Simulation summary

Mn3Hf2Si in C2/m, monoclinic was studied in r2SCAN, where its ρλ figure of merit along the worst transport axis equals 16.8 ×10⁻¹⁶ Ω m² and its transport spin polarisation equals 25 %. Within r2SCAN, Mg8Au2Ga in Immm is found to have a ρλ figure of merit along the worst transport axis of 17.5 ×10⁻¹⁶ Ω m².